Calculated properties

Crystal, Space group, System, Theory, Remark, Result
"Al–Ni pair (neutral atoms, isolated)", -, "lowest state identified, atoms colliding head-on, vs. initial relative kinetic energy", scalar-relativistic ωB97M-V, not checked against measurements, distance of closest approach at 1000 eV 0.4468 Å; distance of closest approach at 3000 eV 0.296 Å
free-standing (111) slab of monoclinic (P21/c) HfO₂ with 3 cation layers, -, after adsorption of 4 H₂O per 49 Å² on each of the two surfaces, LDA on r²SCAN+rVV10 geometries, not checked against measurements; sensitive to the arrangement of H, abs. face-to-face vacuum-level offset 0.00 eV
reaction 2 CoH(PF3)4(g) + 9 Al(N(CH3)2)3(g) → Co2Al9(s) + 8 PF3(g) + 27 CH3NCH2(g) + 29/2 H2(g), -, -, r²SCAN+rVV10//rev-vdW-DF2, "this method missed its lab check, putting depositions too far uphill", "electronic energy of reaction 45.33 eV; ΔG_rxn (200 °C, each gas at 1 bar) 12.17 eV; ΔG_rxn (300 °C, each gas at 1 bar) 6.37 eV; ΔG_rxn (400 °C, each gas at 1 bar) 0.56 eV"
Cu adatom on pseudomorphic 2 ML W/Ta(110), -, -, GGA-PBEsol, not checked against measurements; the added element's arrangement is assumed, adatom migration barrier for hopping in the most favourable direction 0.371 eV
the reaction CH3CHCH* → CH3CCH* + H* on Al/Ni-terminated NiAl(110), -, -, harmonic transition-state theory on RPBE//rev-vdW-DF2, -, "200 °C forward rate constant, log10(k/s⁻¹) 5.4; 300 °C forward rate constant, log10(k/s⁻¹) 6.7; 400 °C forward rate constant, log10(k/s⁻¹) 7.6; log10 of the reverse rate constant in s⁻¹ at 300 °C, per site at unit coverages 3.8"
amorphous Ga-Zn oxide (Ga:Zn = 1:1), -, "Ga atom (neighbours O at 1.83 and 1.89 Å; H at 1.56 Å; nearest metal Zn at 2.54 Å; 1.56 Å from the defect) with the most spin in its sphere at an O vacancy holding one H (charge 0; as H on metal; the missing O was bonded to 1 Ga and 2 Zn; nearest metals Ga at 1.6 Å, Zn at 1.7 Å, Zn at 2.3 Å, Ga at 3.2 Å and Ga at 3.4 Å)", HSE06 on r²SCAN geometries, not checked against measurements; a learned potential made the glass; this method's Ga and In couplings were 30 to 70% too small in two measured radicals; the isotropic part lacks core polarization; this form is never the stable one in HSE06, A_iso(⁶⁹Ga) 693 MHz; principal value of A(⁶⁹Ga) with the smallest magnitude 611 MHz; principal ⁶⁹Ga HFCC (middle in magnitude) 615 MHz; gallium-69 principal hyperfine parameter A of largest magnitude 854 MHz
reaction SiI3N(C(CH3)(NCH3))(CH3)* → Me-amd* + SiI3* on Sc/Si-terminated ScSi(010) (axes c < a < b), -, "Me-amd: N,N'-dimethylacetamidinate", harmonic transition-state theory on r²SCAN+rVV10//rev-vdW-DF2, "the same calculation in rev-vdW-DF2 missed its lab check on barriers; the program warned about an electronic state; it probably has a faster way to split; only an estimate, as no saddle converged; a reactant or product has no intact minimum", "log10 of the reverse rate constant in s⁻¹ at 300 °C, per site at unit coverages -16.4"
wurtzite ZnO, P6₃mc, "Br incorporated on the O sublattice (BrO), charge +1, atom: O with 4 Zn at 1.93 to 1.98 Å, 3.3 Å from the defect", HSE06 ΔSCF on r²SCAN geometries, such values missed their lab check, binding-energy shift of the O 1s photoemission peak from its position in the defect-free material 0.49 eV
intermediate in the aqueous cleavage of the Si-O bond of Si(OH)3-OH by HO2⁻ (keeping its O-O bond), -, "3 further explicit waters, etchant at 1 mol/L, associative path; at this point: adduct", B3LYP-D4/C-PCM, -, interatomic distance r(Si-O) for the bond to the departing group 1.689 Å
a free-standing (110) film of 6 cation layers cut from tetragonal (P42/nmc) Hf0.5Zr0.5O2, -, "indexed on a 3.6 × 3.6 × 5.2 Å cell, Hf and Zr in alternate planes, with 2 NH3 taken up on each face per 26 Å² cell", r²SCAN+rVV10, not checked against measurements; it may have no barrier to the lower form; only metastable, "specific surface energy (mean of both faces, relative to the crystal and free NH3 at 0 K) 1.0 J/m²; E_rel w.r.t. monoclinic P21/c bulk and NH₃(g) at 0 K 354.7 meV per cation; integral adsorption energy per NH₃, starting from the uncovered film (negative for exothermic uptake) -1.015 eV; relative energy (vs. this slab's lowest-energy structure found) 148 meV per cation"
an isolated pair of neutral Ar and Te atoms, -, "lowest electronic state found, head-on collision, by centre-of-mass energy", scalar-relativistic ωB97M-V, not checked against measurements, distance of closest approach at 1000 eV 0.598 Å; distance of closest approach at 3000 eV 0.4031 Å
bare ruthenium(0001), -, "tricarbonyl(trimethylenemethane)ruthenium adsorbed on a full inhibitor layer of 2,2,6,6-tetramethyl-3,5-heptanedione (enol) (bound by Hthd → C11H19O2* + ½ H2; 1.9 per nm²), less one molecule per cell,, supercell area of 1.57 nm²", transition-state theory on rev-vdW-DF2//r²SCAN+rVV10, not checked against measurements; with estimated vibrations, Arrhenius parameter Ea of molecular desorption at 250 °C 1.01 eV; log10 k_des (k_des in s⁻¹) for desorption of the intact molecule at 150 °C 6.2; log10 k_des (k_des in s⁻¹) for desorption of the intact molecule at 250 °C 8.5; log10 k_des (k_des in s⁻¹) for desorption of the intact molecule at 350 °C 10.0
initially unpassivated aluminum (111) surface with oxygen adsorbed to an areal density of 1.2 atoms/nm², -, "reaction 1/2 O2(g) → O(surface), cell area 0.83 nm²", r²SCAN+rVV10, this method missed its lab check, "integral reaction energy at this coverage, averaged from zero coverage -4.57 eV"
gas-phase dissociation ZnMe(OCH2CF3)⁺ → ZnMe + OCH2CF3⁺ (rearranged), -, -, ωB97M-V//ωB97X-D3(BJ), not checked against measurements, E_diss at 0 K 2.13 eV
4H-SiC(0001) surface with one OH bonded to each topmost Si atom, -, "N atom (in C8H25HfN4; bonded to 2 C and Hf; accepting an H bond from O; one of 2 alike) of reacted Hf(NMe2)4 (turned into C8H25HfN4 (with H from the slab, on O)), adsorbed at an areal density of 1.02/nm²", PBEsol ΔSCF on r²SCAN+rVV10 geometries, not checked against measurements; an idealized termination; other products may be lower, N 1s ΔBE (ref.: N bound to 2 C and 1 Hf in gaseous Hf[N(CH3)2]4) -0.19 eV
a-In–Ga–Zn–O with cation ratio In:Ga:Zn = 2:1:2, -, "O vacancy holding one H (charge 0; as H on metal; the missing O was bonded to 2 In and 1 Zn; nearest metals Zn at 1.8 Å, In at 2.1 Å, In at 2.4 Å, Zn at 2.9 Å and Ga at 3.6 Å)", HSE06 on r²SCAN geometries, not checked against measurements; a learned potential made the glass; this form is never the stable one in HSE06, "RMS field spread σB of the whole In, Ga and H EPR hyperfine pattern about its center of gravity 329.9 mT; rms width of the whole ESR spectrum from In, Ga and H hyperfine coupling with the dominant nucleus omitted 6.3 mT; normalized participation ratio of the spin density (~160-atom cell) 0.036"